## (010) RaSbO2I surface (space group Cmcm, no. 63)
r²SCAN+rVV10 results
ionization potential: 6.48 eV